crystal & symmetry & system & method & volume [Å³ per atom] \\
\hline
ZrNbO4 & R-3m & +2% uniaxial strain along [0001] & r2SCAN & 11 \\
trigonal Nb$_2$MoS$_2$Se$_4$ & P3m1 & - & r2SCAN+rVV10 & 21 \\